crystal	system	theory	remark	result
V_O + N near the interface of a-Al₂O₃ on a-InGaZnO₄	0.4 Å into the amorphous Al2O3 from interface 2	DFT-HSE06	one site in one model; shallow levels aren't counted; includes a wider rearrangement of the stack; a more oxidized form may be more stable	stable charge state q at E_F = E_V (amorphous InGaZnO₄) 5 e
Ga on Si's site near the interface of amorphous SiO₂ on amorphous InGaZnO₄ (model 2)	0.6 Å into the amorphous SiO2 from interface 1, at a site bonded to 4 O	DFT-HSE06	one site in one model; shallow levels aren't counted	stable charge state q at E_F = E_V (amorphous InGaZnO₄) 0.00 e; equilibrium defect charge in the n-type limit, E_F = E_C of amorphous InGaZnO₄ -1 e